First-principles data

At the LAK on r²SCAN geometries level, an In atom (bonded to 6 O; 3.44 Å from the defect) at an O vacancy holding one H (charge -1; as H on metal; the missing O was bonded to 2 Ga and 1 Zn; nearest metals Ga at 1.6 Å, Zn at 1.6 Å, Ga at 1.9 Å, Zn at 3.6 Å and Ga at 3.8 Å) in amorphous InGaZnO4 (remark: such values missed their lab check, which had only other elements; a learned potential made the glass; metals trap two of the electrons, and in HSE06 such forms are almost never as stable as charge +1; includes a lasting rearrangement of the glass; the sign means little, as η is near 1) shows a quadrupole coupling C_Q of ¹¹⁵In of -224 MHz.